In_Al defect near the interface between amorphous Al2O3 and the amorphous InGaZn4O7 beneath it, site in the amorphous Al2O3 film, 0.9 Å off interface 1, CN = 4 (O) by r2SCAN (remark: one site in one model; shallow levels aren't counted) => stable charge q between the valence and conduction band edges of a-InGaZn4O7 0.00 e